Calculated properties

- rubidium potassium zinc phosphide RbKZn2P2 in P-3m1, no. 164, (11-20) facet, d_slab = 6.1 Å: r2SCAN+rVV10 valence band maximum below the vacuum level 3.99 eV
- rubidium copper tantalum selenide Rb2CuTaSe4 in Fddd, no. 70, (010) facet, d_slab = 17.3 Å: HISS valence band maximum below the vacuum level 5.31 eV
- Ag2AlBSe4 in I-4, (100) surface, 14.4 Å film: PBEsol valence band maximum below the vacuum level 5.55 eV
- Pb4AsI5 in C2/m, no. 12, (100) facet, d_slab = 9.6 Å: PBEsol valence band maximum below the vacuum level 4.82 eV
- CdHg2SeTe2 in Imm2, no. 44, (100) facet, d_slab = 11.3 Å: HISS+SOC valence band maximum below the vacuum level 5.59 eV
- zinc bismuth fluoride ZnBi2F12, substitutional oxygen impurity at the fluorine site (site 2 of 6) in a sheet, with 2.78% oxygen: HISS valence band maximum below the vacuum level 12.40 eV
- lead gold iodide Pb2AuI7 in P-1, no. 2, (100) facet, d_slab = 17.3 Å: HISS valence band maximum below the vacuum level 6.69 eV
- sodium gallium iodide Na4GaI5 in C2/m, no. 12, (110) facet, d_slab = 8.6 Å: r2SCAN+SOC valence band maximum below the vacuum level 5.52 eV